Computed values

C2H5 on Ru(0001) + 3.1 Me-amd/nm² precoverage, 1.59 nm² cell, Me-amd: N,N'-dimethylacetamidinate
functional: rev-vdW-DF2
remark: this method missed its lab check on clean surfaces; the clean surface's cell may differ in width
ΔE_ads relative to the clean surface (positive = weaker adsorption): 0.70 eV